First-principles data

formula, theory, valence band offset of AgGaSe2 with respect to InGaO3 [eV], conduction band offset of AgGaSe2 with respect to InGaO3 [eV]
I-42d AgGaSe2(101) on P63/mmc InGaO3(11-20), r²SCAN+rVV10 with HSE06 band edges, 2.34, 0.429